Computed values

compound  space group  system  functional  remark  result
silica  -  recoiling O atom, α-quartz form, 0 K, 180-atom system, knock-on in the [-0.02 0.02 0.01 -1] direction of an atom with 2 bonded Si neighbours, aimed 43° away from one, initial line of flight missing the Si site 1.2 Å ahead by 1.1 Å  r²SCAN molecular dynamics  this method missed its lab check in oxides  threshold displacement energy for any permanent damage 21.6 eV; TDE for Frenkel pair production (PKA or any other atom) 21.6 eV
gas-phase reaction PMe2(OEt) → PMe2 + OEt  -  -  a collision-limit estimate on CCSD(T)//PBE0-D3(BJ)  not checked against measurements  log₁₀ of the upper-bound high-pressure-limit rate coefficient in s⁻¹ at 200 °C -19.5; log₁₀ of the upper-bound high-pressure-limit rate coefficient in s⁻¹ at 300 °C -12.6; log₁₀ of the upper-bound high-pressure-limit rate coefficient in s⁻¹ at 400 °C -7.8
hydroxylated monoclinic HfO2(-111) surface (2.3 terminal OH/nm², 2.3 bridging OH/nm²)  -  C atom (in C5H5Hf; bonded to H, 2 C and Hf; one of 5 alike) of the adsorbed product of the step O-H* + (O)2Hf(C5H5)(NMe2)* → (O)3Hf(C5H5)* + HNMe2 (earlier: HfCp(NMe2)3 binds at O-H and loses NMe2 as HNMe2, then the grafted group loses NMe2 as HNMe2 to another O-H), θ = 0.76 nm⁻²  r²SCAN ΔSCF on r²SCAN+rVV10 geometries  not checked against measurements; the product may have lower forms  carbon 1s core-electron binding energy shift (ΔCEBE) relative to C bonded to H, 2 C and Hf in tris(dimethylamino)cyclopentadienyl hafnium vapor 0.19 eV; initial-state part of the C 1s shift (relative to C bonded to H, 2 C and Hf in gaseous HfCp(NMe2)3) 0.93 eV; final-state (screening) part of the C 1s shift (relative to C bonded to H, 2 C and Hf in gaseous HfCp(NMe2)3) -0.74 eV
Si(CF3)⁻ formation by electron attachment to gas-phase SiH(CF3) with loss of a neutral hydrogen atom  -  -  ωB97M-V//ωB97X-D3(BJ)  not checked against measurements  minimum energy thermochemically required for the reaction at 0 K 1.54 eV
Ru(CO)4* → Ru(CO)3* + CO* on Ru(0001)  -  -  RPBE//rev-vdW-DF2  this method puts whole depositions too far uphill  reaction energy for separately adsorbed reactants and products -0.72 eV
hydroxylated m-ZrO2(-111), bridging OH coverage 4.5 nm⁻²  -  reaction Ru(PhEt)(Et-chd) → Ru(PhEt)* + Et-chd (Ru(PhEt)(Et-chd) = (1-ethyl-1,4-cyclohexadiene)(ethylbenzene)ruthenium), 1.33 nm² supercell, gas pressure 10 Pa  transition-state theory on HSE06-D3(BJ)//r²SCAN+rVV10  r2SCAN+rVV10 missed its lab check on sticking probabilities; a lower path may exist; a structure isn't fully relaxed; with estimated vibrations  log10 of the net turnover frequency in s⁻¹ at 150 °C, neglecting competing reactions -11.1; log10 of the net turnover frequency in s⁻¹ at 250 °C, neglecting competing reactions -8.6; log10 of the net turnover frequency in s⁻¹ at 350 °C, neglecting competing reactions -7.5; log10 of the net turnover frequency in s⁻¹ at 450 °C, neglecting competing reactions -6.6
W at the coincidence interface of Mo(110) with N-terminated TiN(111)  -  one solute atom per 0.98 nm², matched at 14:13 surface cells, rotated by 0.8°, TiN strained by 0.2% and -2.7%  r²SCAN  not checked against measurements; an idealized interface, with no sites tried inside the TiN  lowest segregation energy, referenced to a substitutional site in bulk Mo (negative values favour segregation) 0.01 eV
GaAs  F-43m  Se on As's site at the extrinsic stacking fault on (111), charge +1  PBEsol on rescaled r²SCAN geometries (VASP)  not checked against measurements; uncertain by about 0.005 eV from the potential step across the fault  dopant segregation energy at the site closest to the fault plane, taken from the side of the polar fault with the lower dopant energy, negative values meaning segregation is favored -0.004 eV; minimum segregation energy over sites near the planar fault, for the side of the polar fault on which the defect has the lower energy, negative if bound to the fault -0.025 eV
underdense amorphous InGaZnO4 of density 5.53 g/cm³  -  Ga atom (bonded to 4 O; 3.72 Å from the defect) at interstitial H (charge -1; as a hydroxyl; nearest metals Ga at 2.4 Å, Zn at 2.5 Å, Zn at 2.5 Å, Zn at 2.9 Å and Ga at 3.1 Å)  r²SCAN  not checked against measurements; a learned potential made the glass; it may ionize in a larger cell; metals trap two of the electrons, and in HSE06 such forms are almost never as stable as charge +1; includes a lasting rearrangement of the glass; without the cell's charged background, about 0.2 eV higher per unit of positive charge; with the core hole its sign may differ  initial-state ΔBE(Ga 1s) vs. the Ga mean in the defect-free film -0.26 eV; initial-state ΔBE(Ga 1s) vs. the same atom without the defect -0.34 eV
3C-silicon carbide  -  point defect Au(C), [defect] = 1×10²⁰ cm⁻³, q = +3, ignoring scattering from mobile carriers  PBEsol (partly with r²SCAN force constants) + T-matrix and Boltzmann transport  the same calculation in r2SCAN missed its lab check on dopants that give free carriers; the defect's scattering is probably a little low; from a small supercell, whose images affect the defect strongly  lattice thermal conductivity at 300 K with defect scattering from force-constant changes only 238 W m-1 K-1
Cr on Mo's site beside a vacancy of Se in free-standing monolayer 2H-MoSe2  -  -  dielectric-dependent range-separated hybrid r²SCAN  -  most positive stable charge state 1 e; lower limit of the stable charge-state range -1 e
breaking of the Si-N bond of the SiN_x model cluster Si(NH2)2F-NH2 by the HF/H3O⁺ pair in water  -  reactants plus 3 explicit H2O, preformed etchant complex conc. 1 M, associative mechanism, alt. to lowest path found  ωB97M-V/SMD//B3LYP-D4  this method missed its lab check; ωB97M-V's Si-N barriers are far below those from measured etch rates  Δ‡G at 25 °C (greatest increase from the reactants or any preceding local minimum) 51.9 kJ mol⁻¹
single gas-phase pair of neutral B and Co atoms  -  lowest-energy state found, zero impact parameter, as a function of c.m. collision energy  scalar-relativistic MP2  not checked against measurements  distance of closest approach r0 at E = 100 eV 0.674 Å; distance of closest approach r0 at E = 300 eV 0.4972 Å; distance of closest approach r0 at E = 1000 eV 0.3147 Å; distance of closest approach r0 at E = 3000 eV 0.1939 Å
H-Si(110) surface with each top Si atom singly terminated  -  etch step (*Si)(*SiH)2SiH + HBr(g) → (*Si)(*SiH)2SiBr + H2(g) (HBr replacing H), simulation box with 1.25 nm² in-plane area  r²SCAN+rVV10  this method missed its lab check on barriers  reaction barrier measured from the adsorbed initial state 1.21 eV; ΔETS vs. isolated reactants 1.08 eV; reverse activation energy relative to the adsorbed products 1.19 eV
AlN(10-10) with all Al on-top sites singly occupied by NH2 and all N on-top sites by H  -  loss peak (mostly the antisymmetric N-H stretch of weakly hydrogen-bonded NH2 bonded to Al) in the infrared difference spectrum (after less before, reacting groups only, field normal to the surface, 20 cm-1 line width) of the step N-H* + MoO2Cl2 → N-MoO2Cl* + HCl, computational cell 0.9 nm² in area  r²SCAN+rVV10  the product may have lower forms  harmonic frequency 3555 cm⁻¹
single gas-phase pair of neutral Hf and Ta atoms  -  lowest state found, a positive value means Ta is the positive end of the dipole  scalar-relativistic r²SCAN  -  dipole moment with the atoms 1.5 Å apart -0.37 D; dipole moment with the atoms 1.6 Å apart -0.56 D; dipole moment with the atoms 1.8 Å apart -0.80 D; dipole moment with the atoms 2 Å apart -0.65 D; dipole moment with the atoms 2.2 Å apart -0.44 D
the aqueous cleavage of the Si-C bond of SiF3-CH3 (a cluster model of a low-k organosilicate) by acid hydrolysis with H3O⁺  -  2 further explicit waters, etchant at 1 mol/L, associative path  ωB97M-V/C-PCM//B3LYP-D4  this method missed its lab check; probably too high, as the hydronium must stay beside the bond  Δ‡G at 25 °C (greatest increase from the reactants or any preceding local minimum) 198.3 kJ mol⁻¹; log₁₀(k_TST/s⁻¹) per bond (25 °C, [etchant] = 1 M) -21.9
perovskite SrTiO3 with 1 La for Sr and 1 Al for Ti in 4 formula units  -  lowest arrangement found, (001) film clamped to the lattice of SrRuO3, space group P1, pseudocubic axes a ≤ b, single domain at 0 K and fixed strain  GGA-PBEsol  the same calculation in r2SCAN+rVV10 missed its lab check; a very soft mode makes the permittivity uncertain normal to the film; for one orientation of the dopants; the cell is polar, so this may be a frozen ferroelectric's response; omits the quantum motion that keeps real SrTiO3 non-polar  minimum principal static relative permittivity 61.1; middle principal value of the diagonalised static permittivity tensor 138; max. principal static k-value 640
COS adsorbate on the clean (111) surface of copper  -  non-dissociative adsorption, θ = 1.14 nm⁻²  r²SCAN+rVV10  at best metastable, as a reacted form is lower in r2SCAN+rVV10  shortest bond length between an S atom of the adsorbate and an Cu atom of the surface 2.48 Å; largest-magnitude change in S-C bond length on adsorption (signed) 0.017 Å; largest-magnitude change in C-O bond length on adsorption (signed) -0.003 Å
amorphous multicomponent oxide with In, Ga and Zn cations in a mole ratio of 2:1:1  -  In atom (bonded to 6 O; 3.20 Å from the defect) at interstitial H (charge -1; as a hydroxyl; nearest metals In at 2.5 Å, Zn at 2.6 Å, Ga at 2.6 Å, In at 2.6 Å and In at 3.0 Å)  r²SCAN  not checked against measurements; a learned potential made the glass; it may ionize in a larger cell; metals trap two of the electrons, and in HSE06 such forms are almost never as stable as charge +1; includes a lasting rearrangement of the glass; without the cell's charged background, about 0.2 eV higher per unit of positive charge; with the core hole its sign may differ  initial-state ΔBE(In 1s) vs. the In mean in the defect-free film -0.06 eV; initial-state ΔBE(In 1s) vs. the same atom without the defect -0.32 eV
clean Mo(110) single-crystal surface  -  ordered monolayer of the thiol C10H5F17S (R-SH → RS* + ½ H2, R = 1H,1H,2H,2H-perfluorodecyl), molecular coverage 2.86 nm⁻², 1 per periodic cell  rev-vdW-DF2  this kind of calculation missed its lab check; such tilts were far too large  chain tilt angle from the surface normal 47 deg
sublimation Hf2(C5H12N3)6Cl2(s) → Hf2(C5H12N3)6Cl2(g) (C5H12N3 has SMILES CN(C)C(=[N-])N(C)C)  -  molecular solid crystallizing in P-1, primitive cell containing 1 formula unit  r²SCAN+rVV10//rev-vdW-DF2  the same calculation in rev-vdW-DF2 missed its lab check on differences between like compounds  vibrationless sublimation energy Δ_subE at 0 K 262.5 kJ mol⁻¹; subl. enthalpy (298 K, ΔE_static − 2RT approximation) 257.6 kJ mol⁻¹
4-layer stack of InSe in AbbA BccB AbbA BccB stacking  -  stacking sequence read from the bottom up, capital letters denote anions  DFT-LDA  not checked against measurements  interlayer distance between the facing atomic planes of layers 1 and 2 from the bottom 2.866 Å; interlayer distance between the facing atomic planes of layers 2 and 3 from the bottom 2.867 Å; interlayer distance between the facing atomic planes of layers 3 and 4 from the bottom 2.868 Å
surface reaction Pt(CH3)(ads) + O(ads) → Pt(CH2)(ads) + OH(ads) on Pt(111)  -  -  r²SCAN+rVV10//rev-vdW-DF2  the same calculation in rev-vdW-DF2 missed its lab check  ETS − EIS, with the reactants adsorbed separately as the initial state 1.61 eV
2,2,6,6-tetramethyl-3,5-heptanedione (enol) adsorbed on hydroxylated α-Al2O3(0001), with 15.3 bridging OH per nm²  -  non-dissociative adsorption, θ = 0.73 nm⁻²  HSE06-D3//r²SCAN+rVV10  not checked against measurements  energy of adsorption, negative when adsorption is favorable -1.07 eV
rhombohedral perovskite LAO  -  point defect V(La), most favourable atomic arrangement for each defect charge  HSE  rough, as the host's stress is far from linear; the supercell may bias an open shell's anisotropy; not checked against measurements  E_f(strained) − E_f(unstrained) for q = -2 at EF = E_VBM, hydrostatic ΔV/V0 = -1.5% -4 meV; E_f(strained) − E_f(unstrained) for q = -2 at EF = E_VBM, hydrostatic ΔV/V0 = +1.5% -3 meV; formation enthalpy change of the defect in charge state -2 with +2% equibiaxial strain in the (001) plane, Fermi energy at the valence-band edge -137 meV; change in defect formation energy at -1% strain under uniaxial stress along [100] for charge state -2, most favorable orientation, Fermi level at the VBM -179 meV
HF attack on a SiH(GeH3)(OH)-GeH3 cluster representing SiGe with Si–Ge bond rupture in aqueous medium  -  with 3 extra explicit water molecules and 1 M etchant, via an associative route other than the lowest route identified  r²SCAN-D4/SMD//B3LYP-D4  this method missed its lab check; a structure keeps a stray imaginary mode; ωB97M-V's barriers for Ge and SiGe are far above those from measured etch rates  Δ‡G at 25 °C (greatest increase from the reactants or any preceding local minimum) 75.1 kJ mol⁻¹
Σ29 (520)[001] symmetric tilt grain boundary in rock-salt TiN  -  -  PBEsol + Landauer transport  the same calculation in r2SCAN missed its lab check on pure metals' clean boundaries  area-specific resistance 1.48 fΩ m²; electron reflection coefficient R (mean) 64.0 %; conductance per area from the Landauer formula 0.4326 ×10¹⁵ S/m²
amorphous multicomponent oxide with In, Ga and Zn cations in a mole ratio of 1:3:2  -  In atom (bonded to 5 O and 1 H; to 5 O without the defect; 1.91 Å from the defect) at interstitial H (charge -1; as H on metal; nearest metals Zn at 1.8 Å, In at 1.9 Å, Ga at 2.7 Å, In at 3.2 Å and Ga at 3.2 Å)  HSE06 on r²SCAN geometries  such values missed their lab check, which had only other elements; a learned potential made the glass; usually not the lowest form at this charge  C_Q (e²qQ/h) of ¹¹⁵In 312 MHz
antipolar orthorhombic (Pbca) ZrO2 with Sr on 3.12% of the cation sites and compensating vacancies on 1.56% of the O sites  -  clamped to the polar phase's (001) plane at +2% biaxial strain, in its own lowest orientation, one quasi-random Zr31SrO63 cell  GGA-PBEsol  not checked against measurements  short lattice constant of the pseudocubic cell 4.957 Å; intermediate edge length of the pseudocubic cell 5.157 Å; longest cell edge in the pseudocubic setting 5.372 Å
clean W(110) single-crystal surface  -  ordered monolayer of the alkyne C6H10 (R-C≡CH → RCC* + ½ H2, R = butyl)  rev-vdW-DF2  not checked against measurements; a small difference, which magnifies errors  grafting energy per additional molecule between grafting densities of 3.54 and 4.04 nm⁻² (negative = favourable) -3.0 eV; grafting energy per additional molecule between grafting densities of 4.04 and 4.72 nm⁻² (negative = favourable) -3.8 eV
rock-salt magnesium oxide  -  point defect Sn(Mg), [defect] = 1×10²⁰ cm⁻³, q = +2, ignoring scattering from mobile carriers  r²SCAN + T-matrix and Boltzmann transport  this method missed its lab check on dopants that give free carriers  κ_lat at 300 K with the defects modeled as pure mass disorder 43.6 W m-1 K-1